1. α-Ge, N(Ge)–v(Ge) complex, at the measured lattice, charge 0, spin 1/2, about Cs symmetry, nucleus: Ge with 4 Ge at 2.45 to 2.47 Å, 2.47 Å from the atom with the most spin, mean of 2 alike: DD-PBE0 on HSE06 geometries (remark: probably depends on the cell's size; sensitive to the k-mesh; rough, as it's sensitive to the k-mesh; the isotropic part lacks core polarization) a_iso(⁷³Ge) -6.68 MHz, anisotropic ⁷³Ge hyperfine coupling constant b (A∥ = a + 2b) -2.11 MHz
2. reaction Ta((CH3)3CN)(N(CH3)2)3(NH2)* → Ta((CH3)3CN)(N(CH3)2)2(NH2)* + N(CH3)2* on N-terminated ε-TaN(10-11): harmonic transition-state theory on r²SCAN+rVV10//rev-vdW-DF2 (remark: the same calculation in rev-vdW-DF2 missed its lab check on barriers) log10 of the backward rate constant in site⁻¹ s⁻¹ at 300 °C and unit coverages -12.0
3. H-covered 4H-SiC(11-20), reaction SiH2Cl2(g) + H* → SiH2Cl* + HCl(g) (exchange with a surface group; the molecule's Si atom gives one of its own H atoms to the leaving group, and takes the surface's) at a surface Si atom, 1.07 nm² cell: transition-state theory on r²SCAN+rVV10 (remark: not checked against measurements; a lower path may exist) log10 of the reaction rate per free site (s⁻¹) from the gas phase at 1 Torr and 1100 °C -5.5, log10 of the reaction rate per free site (s⁻¹) from the gas phase at 1 Torr and 1350 °C -4.0, log10 of the reaction rate per free site (s⁻¹) from the gas phase at 1 Torr and 1600 °C -2.9
4. amorphous In-Ga-Zn oxide (In:Ga:Zn = 10:1:1), In atom (bonded to 6 O; 3.78 Å from the defect) at an O vacancy holding one H (charge -1; as H on metal; the missing O was bonded to 4 In; nearest metals In at 2.0 Å, In at 2.4 Å, Zn at 2.6 Å, In at 2.8 Å and In at 2.8 Å): r2SCAN (remark: not checked against measurements; a learned potential made the glass; it may ionize in a larger cell; metals trap two of the electrons, and in HSE06 such forms are almost never as stable as charge +1; includes a lasting rearrangement of the glass; without the cell's charged background, about 0.2 eV higher per unit of positive charge; with the core hole its sign may differ) initial-state In 1s binding energy relative to the average for indium in the defect-free film 0.23 eV, initial-state In 1s core-level shift (CLS) from the same atom's binding energy in the pristine structure 0.35 eV
5. bixbyite Y2O3, Al(Y)–Ge(Y) complex, charge 0, spin 1/2, on the Y site with 6 O at a mean 2.28 Å and the Y site with 6 O at a mean 2.28 Å, about C1 symmetry, nucleus: O with 3 Y at 2.17 to 2.25 Å, 2.58 Å from the atom with the most spin: HSE06 (remark: this charge is never the stable one) p-orbital spin population in the atom's PAW sphere 0.050 electrons
6. HCOOH(ads) → HCOO(ads) + H(ads) on acetylacetonate-covered Mo(321) (1.8 ligands/nm²), 1.67 nm² cell, acac: acetylacetonate: rev-vdW-DF2 (remark: the layer has a lower arrangement that the search missed) stretched O-H bond length in the TS geometry (bond breaking) 1.30 angstrom, modulus of the imaginary harmonic frequency of the transition structure on a rigid slab 1312 cm⁻¹, Q_ads^TS (Bader, net) -1.29 e, zero-point vibrational energy correction to the forward reaction barrier -0.21 eV
7. splitting of Ru(CO)4* into Ru(CO)3* + CO* on the mixed aluminum/ruthenium-terminated RuAl(110) surface: harmonic transition-state theory on r²SCAN+rVV10//rev-vdW-DF2 (remark: the same calculation in rev-vdW-DF2 missed its lab check on barriers; a bond is so stretched that an adsorbate may be little more than its pieces; a ligand is bound by another atom than usual; the energy of spin polarization is rev-vdW-DF2's; the barrier may be far too high, as the path may not begin at the reactant's lowest pose; it probably has a faster way to split; the saddle is mainly another motion than the bond's breaking; the slab's lower magnetic state isn't used; further bonds break past the saddle) log10 k_fwd (s⁻¹) at 200 °C 5.1, log10 k_fwd (s⁻¹) at 300 °C 6.8, log10 k_fwd (s⁻¹) at 400 °C 8.0
8. amorphous ternary oxide containing indium and gallium in a mole ratio of 1 to 2, In atom (bonded to 5 O; 3.99 Å from the defect) at an O vacancy (charge 0; the missing O was bonded to 2 In and 1 Ga; nearest metals Ga at 1.5 Å, In at 1.8 Å, In at 2.3 Å, Ga at 3.4 Å and Ga at 3.4 Å): HSE06 on r²SCAN geometries (remark: such values missed their lab check, which had only other elements; a learned potential made the glass) QCC C_Q for In-115 170 MHz